Computed values

Compound & Space group & Case & Theory & Remark & Formation energy from the elements [eV/atom] & lab value \\
\hline
LiNbO$_3$ (lithium niobate) & R3 & R3 chemical order, 43% hetero-pairs & SevenNet-0 (machine-learned potential) & - & -2.39 & LiNbO3 (R3c): formation enthalpy = -1338 kJ/mol \\
AgLiCl$_2$ & R$\bar{3}$m & - & SevenNet-0 (machine-learned potential) & - & -1.14 & - \\
InAu & P4/mmm & starting from the P4/mmm structure & DFT (PBE) & - & -0.12 & InAu (phase not stated): formation enthalpy = -10.8 kcal/mol (298.15 K) \\
ordered Mg$_{0.5}$Zn$_{0.5}$Al$_2$O$_4$ & F$\bar{4}$3m & - & DFT (PBEsol) & - & -2.92 & - \\
AlGa$_2$Sb$_3$ & Cm & ordered Cm structure & AM05 & doubtful: it includes the strain energy of another functional's geometry & -0.13 & - \\
Ir$_2$PdPtSi$_4$ & Pm & - & optB86b-vdW & doubtful: it includes the strain energy of another functional's geometry & -0.67 & - \\
ordered GeSe$_{0.5}$S$_{0.5}$ & P4/mmm & - & DFT (PBEsol) & - & -0.25 & - \\
InCu$_2$ScO$_4$ & P2/m & - & WC & doubtful: it includes the strain energy of another functional's geometry & -1.75 & - \\
Li$_2$I$_3$ & R$\bar{3}$c & - & WC & - & -1.14 & - \\
Nb$_2$S$_5$ & Pmmn & - & r2SCAN meta-GGA & - & -0.87 & - \\
Ge$_2$Sb$_2$Te$_5$ (GST) & R3m & - & AM05 & doubtful: it includes the strain energy of another functional's geometry & -0.10 & Ge2Sb2Te5 (layered tetradymite-like, P-3m1): formation enthalpy = -96.16 kJ/mol, or -0.1107 eV/atom (298 K, silver-saturated, extrapolated from 455-505 K, EMF of galvanic cells) \\
Sn$_5$CuO$_6$ & P4mm & - & vdW-DF-C09 & - & -1.35 & - \\